First-principles data

Q: What does r²SCAN give for Sb_As at the Ga-core Lomer edge dislocation in gallium arsenide (F-43m) (Burgers vector 1/2⟨110⟩, line along ⟨110⟩, glide plane (001), core structure: 5/7 ring, one defect per 16.0 Å of line) (remark: this method missed its lab check in Si; the crystal between the cell's cores is strongly sheared)?
A: The binding energy to the dislocation (positive = attractive) at a Fermi level 0.24 eV above the VBM is 0.76 eV and the binding energy to the dislocation (positive = attractive) at a Fermi level 0.37 eV above the VBM is 0.76 eV.

Task: estimate the dielectric-dependent r2SCAN hybrid on r2SCAN geometries result for Si substituting for C at the core of the Si-core 90° Shockley partial of silicon carbide (F-43m) (Burgers vector 1/6⟨112⟩, line along ⟨110⟩, glide plane (111), core structure: glide set, with the double-period reconstruction, one defect per 12.3 Å of line) (remark: the same calculation in r2SCAN missed its lab check in Si).
Answer: defect–dislocation binding energy for q = 0, positive for attraction 2.40 eV